tetragonal SnHg2S2Te (I4/mmm)
functional: SCAN
N(E) within ~0.2 eV of EF: 0.274 states/eV per atom

orthorhombic Au4Ag3InCo2 (Amm2)
functional: r2SCAN meta-GGA
remark: not the ground state
N(E) within ~0.2 eV of EF: 0.367 states/eV per atom
spin polarisation of the electronic states near the Fermi level: -20.15 %
maximum local spin moment: 2.145 μ_B